MnFe3Al4 (P4/mmm) by DFT (r2SCAN) => formation energy -0.3 eV/atom
Al2 Ge1 Hf1 (I4/mmm) by DFT (r2SCAN) => density 7.50 g/cm³, energy above competing phases 33 meV/atom, cohesive energy 4.74 eV/atom, states at Fermi level 0.36 per eV per atom
Ga3 Ta5 (I4/mcm) by DFT (r2SCAN) => elongation of the equilibrium shape 1, flatness of the equilibrium shape 1.064, share of the equilibrium shape on its main form of face 36 %, mean surface energy of the equilibrium shape 2.49 J/m², formation energy of a 5 nm particle -0.014 eV per atom, sphericity of the equilibrium shape 0.98
CaTm2Ge4O12 (P4/nbm) by hybrid DFT (HSE06) => volume 13 Å³/atom
In3 O2 Ti9 (C2/m), (0 0 1)-oriented surface by DFT (r2SCAN) => adsorption energy of whole N2 in r2SCAN -2.68 eV
Ca2ZnSi2O7 (P-421m) by DFT (r2SCAN) => density 3.42 g/cm³, energy above competing phases 8 meV/atom, cohesive energy 5.90 eV/atom [observed: density 3.4 g/cm³ (hardystonite, natural mineral, from specific gravity)]
Ca7 Mg1 O48 Te8 Ti8 (P312) by r2SCANh => calculated band gap with spin-orbit coupling 4.02 eV, density 4.56 g/cm³, energy above competing phases 14 meV/atom
PbSc2O2 (I4/mmm), (103) surface by DFT (r2SCAN) => surface energy 0.8 J/m2
Ca2 Pt8 Si1 (P-6m2) by DFT (r2SCAN) => volume 18 Å³/atom
CeCrF6 (P312) by r2SCAN+U (remark: the magnetic order is undecided) => magnetic moment 0.5 μB/atom
Mn5Ge (Cmmm) by DFT (r2SCAN) => elongation of the equilibrium shape 1.03, flatness of the equilibrium shape 1, mean surface energy of the equilibrium shape 1.43 J/m², formation energy of a 5 nm particle 0.074 eV per atom, sphericity of the equilibrium shape 0.93
B6 Co21 In2 (Fm-3m) by DFT (r2SCAN) => volume 10 Å³/atom
La4 Si1 Te3 (I4/mmm) by r2SCAN+rVV10 => volume 33 Å³/atom
H2 Pd1 Pr1 Sn1 (P63/mmc), neutral praseodymium monovacancy (VPr), at the Pr-rich extreme by DFT (r2SCAN) => formation energy 4.4 eV
MoNiP (P-62m) by DFT (r2SCAN) => bulk modulus 257 GPa
Cu31Ag9 (P1) by DFT (r2SCAN) => shear modulus 42 GPa, Young's modulus 115 GPa
Ba1 Hf1 N2 (P4/nmm) by r2SCAN+rVV10 => formation energy -1.6 eV/atom
Mg1 Mn2 O8 P2 (P-1) by r2SCAN+U => magnetic moment 0.0 μB/atom
Ca7 Cu1 F48 Nb8 (P-1) by DFT (r2SCAN) => bulk modulus 4 GPa
Ge4 Ta3 Zr2 (P21/c), (0 1 1)-oriented surface by DFT (r2SCAN) => work function 4.0 eV
Cr1 Cu1 O6 Te1 (Pnn2) by r2SCAN+U => magnetic moment 0.1 μB/atom
Hg2 Se3 Zn1 (Cc), neutral selenium monovacancy (VSe) by r2SCAN+rVV10 => change of the net moment by a vacancy 0.00 μB
Sm4PdO7 (P-1), (100) surface by DFT (r2SCAN) => surface energy 1.0 J/m2
Ca7NbSi4O17F (Pc) by hybrid DFT (HSE06) => calculated least direct gap 5.59 eV
B1 O4 Ta1 (I41/amd) by hybrid DFT (HSE06) => calculated band gap 5.3 eV
YCI (C2/m) by r2SCAN+D4 => magnetic moment 0.0 μB/atom
CuInSeS (I212121) by r2SCAN+rVV10 => shear modulus 25 GPa, Young's modulus 66 GPa
Cu1 Mn1 Te4 (P2/m) by r2SCAN+rVV10 => volume 26 Å³/atom
Al1 F6 Li1 Sr1 (P-31c) by r2SCAN+rVV10 => magnetic moment 0.0 μB/atom
La(CN2)Cl (P21/m) by derived from HSE06, and from the study of self-trapping (r2SCAN+rVV10, with the carrier's self-interaction removed), with any spin-orbit correction => calculated band gap, with any spin-orbit shift, less the depth of the self-trapped hole's level 3.59 eV
Co3 Ge2 Mn1 (P-3m1) by DFT (r2SCAN) => spin polarisation of the current, negative for the minority spin 87 %, lowest plasma frequency of any direction 3.98 eV, highest plasma frequency of any direction 4.74 eV, resistivity times mean free path 14.3 10⁻¹⁶ Ω m², resistivity times mean free path, along the best axis 12.7 10⁻¹⁶ Ω m², resistivity times mean free path, along the worst axis 18.9 10⁻¹⁶ Ω m²
Li1 Nd1 O6 Ti2 (Pmc21) by hybrid DFT (HSE06) (remark: 4f levels left out) => calculated least direct gap 4.81 eV